LuSbS in I4/mmm was studied in mBEEF, where its V/N equals 22.4 A^3/atom.
Cu2ZrAs2 in P-3m1 was studied in HSE06, where its c33 equals 184.5 GPa, its c44 equals 38.51 GPa, its polycrystalline Poisson's ratio ν (Hill average) equals 0.309, its longitudinal wave speed cL in a polycrystal equals 5.030 km s⁻¹, its transverse sound velocity vt of the polycrystalline aggregate equals 2.643 km s⁻¹ and its Debye temperature from elastic constants equals 340.6 K.